DFT results

EAM (force field) predicts that AlCoPtNi (space group Pmmm) (-1% uniaxial strain along [001]) has an energy relative to the unstrained structure of 0.226 meV atom⁻¹ and a uniaxial stress (+ tensile, − compressive) of -0.542 GPa.
MACE-MPA-0 (machine-learned potential) gives orthorhombic Pb₃HfTi₂O₉ (space group Pmm2, no. 25) a compression modulus of 70 GPa.
PBE0@PBE gives tetragonal SrZrO₂Br₂ (space group P4mm, no. 99) a calculated band gap E_g of 4.72 eV.
GGA-PBEsol predicts that rhombohedral GaAlAsSb (space group R3m, no. 160) (+0.8% equibiaxial strain in (0001)) has an ε_⊥ (normal to the (0001) plane) of -0.433 %.
LDA predicts that GeCr2SiTe6 (space group R3) has a net magnetic moment μ of 0.60 Bohr magnetons per atom.
LDA predicts that trigonal TaWMo₂S₈ (space group P3m1, no. 156) (remark: doubtful: it includes the strain energy of another functional's geometry) has a formation energy of -1.10 eV/atom.
PET-OMat-S (machine-learned potential) gives trigonal InGaAlSb₃ (space group P3m1, no. 156) a lowest optical-branch frequency at the BZ center (negative for an imaginary mode) of 23.59 cm^-1.
GW (G0W0 from PBE) predicts that P-gold monobromide has a calculated band gap E_g of 2.54 eV.